Simulation summary

According to HSE06 (VASP, on relaxed structures, arrangements: 3, test path: True), B migration along the Si¹⁺–Si¹⁺–O path at the Si(110)/SiO2 interface (model A, entry 29, Si–Si bond length 2.38 Å, Si–O–Si bond angle 143°) has a migration energy barrier of 1.26 eV.